Computed values

Ca2NiTeO6 [P21/c], transition: Néel / HSE06 fit to orders, Monte Carlo / Néel point from a fit to magnetic orders with the HSE06 hybrid functional 6 K
Bi2WO6 [Aea2] / r2SCAN+U / calculated band gap 2.63 eV
(100) Zn3NaKO4 surface [Cm, No. 8] / DFT (r2SCAN) / γ_surf 0.70 J m-2
HfCa6O8 [Fm-3m, No. 225] / G0W0 with spin-orbit coupling / calculated band gap 6.94 eV